DFT results

[PET-OMAD-S (machine-learned potential)] Al₆VY [Cmmm], ordered Amm2 structure with 80% unlike-atom pairs: V/N = 16.7 Å³ per atom
[LDA] CuAu-ordered AlGaAs₂: V/N = 22.2 Å³ per atom
[CHGNet 0.3.0 (machine-learned potential)] BaSrTi₂O₆ (BST 50/50) [P4/mmm]: V/N = 12.7 Å³ per atom
[GGA-PBEsol] AlAuY [F4̄3m]: V/N = 23.2 Å³ per atom